Simulation summary

A (010) slab of Tl3SeF in P2_1/m (8.5 Å thick) was studied in r²SCAN, where its mean distance to the nearest neighbour equals 2.661 Å, its distance between the film's outermost nuclei equals 7.589 Å and its shortest distance between two atoms equals 2.428 Å.

Within r²SCAN, a (11-20) slab of SrLa2P in R3m (6.1 Å thick) is found to have a mean distance to the nearest neighbour of 3.161 Å, a distance between the film's outermost nuclei of 4.212 Å and a shortest distance between two atoms of 2.804 Å.

A (100) slab of ZnSeF in C2 (17.0 Å thick) was studied in HSE, where its mean distance to the nearest neighbour equals 2.066 Å, its distance between the film's outermost nuclei equals 14.55 Å and its shortest distance between two atoms equals 1.868 Å.

Within r²SCAN, the (11-20) surface of NiAgF2 in R-3m (7.3 Å film) is found to have a mean distance to the nearest neighbour of 2.128 Å, a distance between the film's outermost nuclei of 6.093 Å and a shortest distance between two atoms of 1.869 Å.

Within r²SCAN, a (100) slab of ScZn2Ga2 in I4/mmm (7.8 Å thick) is found to have a mean distance to the nearest neighbour of 2.558 Å, a distance between the film's outermost nuclei of 6.424 Å and a shortest distance between two atoms of 2.434 Å.

Within GGA-PBEsol, the (10-10) surface of HfZr2Co3 in P-3m1 (7.7 Å film) is found to have a mean distance to the nearest neighbour of 2.500 Å, a distance between the film's outermost nuclei of 6.248 Å and a shortest distance between two atoms of 2.427 Å.

A (001) slab of AuIn in Cmcm (10.7 Å thick) was studied in r²SCAN, where its mean distance to the nearest neighbour equals 2.807 Å, its distance between the film's outermost nuclei equals 8.621 Å and its shortest distance between two atoms equals 2.782 Å.

A (10-10) slab of LaNiAl4Ge2 in R-3m (3.6 Å thick) was studied in r²SCAN, where its mean distance to the nearest neighbour equals 2.461 Å, its distance between the film's outermost nuclei equals 4.656 Å and its shortest distance between two atoms equals 2.286 Å.

The (110) surface of Sc2PdCu in P4/mmm (6.9 Å film) was studied in r²SCAN, where its mean distance to the nearest neighbour equals 2.737 Å, its distance between the film's outermost nuclei equals 4.617 Å and its shortest distance between two atoms equals 2.634 Å.

A (110) slab of SnPtO4 in I4_1md (6.9 Å thick) was studied in HSE, where its mean distance to the nearest neighbour equals 1.974 Å, its distance between the film's outermost nuclei equals 6.632 Å and its shortest distance between two atoms equals 1.947 Å.

A (100) slab of Ba3In2Ge2 in Immm (4.5 Å thick) was studied in r²SCAN, where its mean distance to the nearest neighbour equals 2.979 Å, its distance between the film's outermost nuclei equals 3.921 Å and its shortest distance between two atoms equals 2.588 Å.

Within r²SCAN, a (110) slab of LiScPdSn in F-43m (4.6 Å thick) is found to have a mean distance to the nearest neighbour of 2.616 Å, a distance between the film's outermost nuclei of 5.066 Å and a shortest distance between two atoms of 2.497 Å.

Within GGA-PBEsol, a (101) slab of EuFe2Si2 in I4/mmm (3.6 Å thick) is found to have a mean distance to the nearest neighbour of 2.372 Å, a distance between the film's outermost nuclei of 3.007 Å and a shortest distance between two atoms of 2.246 Å.

A (001) slab of rock-salt neodymium phosphide (11.5 Å thick) was studied in GGA-PBEsol, where its mean distance to the nearest neighbour equals 2.854 Å, its distance between the film's outermost nuclei equals 8.623 Å and its shortest distance between two atoms equals 2.837 Å.

A (110) slab of Mg5AgIn4 in P4/mmm (4.6 Å thick) was studied in r²SCAN, where its mean distance to the nearest neighbour equals 2.996 Å, its distance between the film's outermost nuclei equals 2.550 Å and its shortest distance between two atoms equals 2.793 Å.

Within r²SCAN, a (101) slab of BaIr2B2 in I4/mmm (3.7 Å thick) is found to have a mean distance to the nearest neighbour of 2.277 Å, a distance between the film's outermost nuclei of 2.327 Å and a shortest distance between two atoms of 2.029 Å.

A (10-10)-oriented slab of La3RuIn (thickness: approx. 13 Å, indexing: ordered cell, substitution: Sc for outermost La) was studied in GGA-PBEsol, where its mean distance to the nearest neighbour equals 2.830 Å, its height between the outermost atoms equals 10.52 Å and its distance from a replaced site to the nearest atom of the rest of the film equals 2.451 Å.

The (110) surface of Ti2Pd2AlSb in I-42d (8.5 Å film) was studied in r²SCAN, where its mean distance to the nearest neighbour equals 2.535 Å, its distance between the film's outermost nuclei equals 6.896 Å and its shortest distance between two atoms equals 2.490 Å.

A two-dimensional crystal of SbSe2 in P-3m1 (N = 2 layers) was studied in r2SCAN+D3(BJ), where its mean distance to the nearest neighbour equals 2.769 Å, its height between the outermost atoms equals 9.553 Å and its mean spacing of the layers equals 6.233 Å.

Within GGA-PBEsol, the (100) surface of Ce2Pd2In in P4/mbm (3.8 Å film) is found to have a mean distance to the nearest neighbour of 2.718 Å, a distance between the film's outermost nuclei of 2.674 Å and a shortest distance between two atoms of 2.694 Å.

The (110) surface of Ga2SiSe in I-42d (6.0 Å film) was studied in HSE, where its mean distance to the nearest neighbour equals 2.434 Å, its distance between the film's outermost nuclei equals 5.114 Å and its shortest distance between two atoms equals 2.395 Å.

A (11-20) slab of MoNi2 in P6/mmm (10.1 Å thick) was studied in r²SCAN, where its mean distance to the nearest neighbour equals 2.400 Å, its distance between the film's outermost nuclei equals 8.208 Å and its shortest distance between two atoms equals 2.332 Å.

A (10-10) slab of FrKI2 in R-3m (9.0 Å thick) was studied in HSE, where its mean distance to the nearest neighbour equals 3.526 Å, its distance between the film's outermost nuclei equals 8.777 Å and its shortest distance between two atoms equals 3.300 Å.

A (101) slab of Rh5Pd in P4/mmm (10.4 Å thick) was studied in r²SCAN, where its mean distance to the nearest neighbour equals 2.610 Å, its distance between the film's outermost nuclei equals 9.323 Å and its shortest distance between two atoms equals 2.556 Å.